Computed values

At the PBEsol level, intermetallic NaBaHgBi [#216] shows a mean electron effective mass of 0.16 electron masses.
According to HSE06, intermetallic Ca2Zn3Ga4Sn [#21] has a density of states within about 0.4 eV of the Fermi level of 0.195 states/eV per atom.
According to MS0, the (001) surface of Rb2CoF4 [I4/mmm] (20.5 Å film) (remark: doubtful) has a net magnetic moment of 0.24 μB per atom.
At the r2SCAN level, the (110) facet of intermetallic MgAu8Al2 [#12] (film thickness 7.7 Å) (remark: doubtful: it includes the strain energy of another functional's geometry) shows a surface energy of 0.98 J/m².
According to LDA, the neutral v_{As} defect (site 3 of 8) in GaAl3As4 (gallium aluminum arsenide) [#8] (32-atom supercell, referenced to the pure elements) (remark: doubtful: it includes the strain energy of another functional's geometry) has a formation energy of 3.79 eV.
At the PBEsol level, intermetallic CaMg4La5 [#123] shows a bulk modulus of 32 GPa.
According to LAK, the neutral Rb_{i} defect in NaRbTeBr6 [#149] (27-atom simulation cell) has a net spin moment of the cell of 1 μB and a largest spin moment on one atom of 0.148 μB.
At the r²SCAN+rVV10 level, Hf2TiV2S10 [P-3m1] shows a density of states within about 0.4 eV of the Fermi level of 0.319 states/eV per atom, a spin polarisation near the Fermi level of 79.19 % and a largest spin moment on one atom of 1.247 μB.
According to PET-OMat-S (machine-learned potential), Fe6PtPdNi4 [P4mm] has a bulk modulus of 162 GPa.
According to LDA, a neutral O vacancy (next to 2 Ge and 1 Sn) in HfSnGe2O8 [C2/m] (36-atom cell, from the pure elements) (remark: doubtful: it includes the strain energy of another functional's geometry) has a formation energy of 4.49 eV.
At the optB86b-vdW level, the Bi_{Te} defect in cinnabar-type cadmium telluride (1 out of 12) (remark: doubtful: it includes the strain energy of another functional's geometry) shows a substitution energy of 1.52 eV.
At the r2SCAN level, Rh4CoAl5 [P4/mmm] shows a net magnetic moment of 0.05 μB per atom.
According to r2SCAN, the I_{Br} defect in a sheet of C3NH5Br (16.7% I-doped) has a height between the outermost atoms of 4.190 Å, a mean distance from the doped site to its 3 nearest neighbours of 2.446 Å and a change in area per atom of 1.365 %.
At the HSE06 level, a neutral Zr-on-Mg antisite in Mg4Zr5 [I4/mmm] (27-atom cell, Zr-rich) (remark: doubtful: it includes the strain energy of another functional's geometry) shows a formation energy of 0.07 eV.
At the HSE12 level, the (010) surface of Cd3S2Se [Fdd2] (12.5 Å film) shows a calculated smallest direct gap of 2.615 eV.
According to r2SCAN, Ba10As3P3 [#38] has a density of states within about 0.4 eV of the Fermi level of 0.340 states/eV per atom.
At the HSE12s level, intermetallic PdNi7 [#225] (remark: doubtful: the run may have ended in a false, metastable or unconverged electronic or spin state) shows a density of states within about 0.4 eV of the Fermi level of 0.334 states/eV per atom, a spin polarisation near the Fermi level of -36.47 % and a largest spin moment on one atom of 1.209 μB.
At the r²SCAN+D3(BJ) level, a 2D slab of Mo2ReSe6 (molybdenum rhenium selenide) [#8] (2 monolayers) shows a density of states within about 0.2 eV of the Fermi level of 0.439 states/eV per atom.
At the PBEsol level, a neutral H interstitial in La2PTe [R-3m] (28-atom cell) shows a density of states within about 0.4 eV of the Fermi level of 0.373 states/eV per atom.
At the HSE06 level, the Al_{Pb} defect in intermetallic Sc2Pd2Pb [#127] (1 out of 6) shows a density of states within about 0.4 eV of the Fermi level of 0.436 states/eV per atom.
At the LDA level, the Cd_{Hg} defect in Ag2HgSnTe4 (silver mercury tin telluride) [#121] (1 out of 4) shows a calculated gap between filled and empty levels of 0.000 eV.
At the HSE06 level, the Pd_{Au} defect (14-fold site) in intermetallic Mg4Au3Cu [#166] (1 out of 12) shows a substitution energy of -0.57 eV.
At the HSE06 level, the Ga_{Al} defect in AgZn2AlSe4 (silver zinc aluminum selenide) [#121] (1 out of 5) shows a substitution energy of 0.75 eV.
At the PET-OMAD-S (machine-learned potential) level, intermetallic Nb11Mo [#65] shows a bulk modulus of 155 GPa.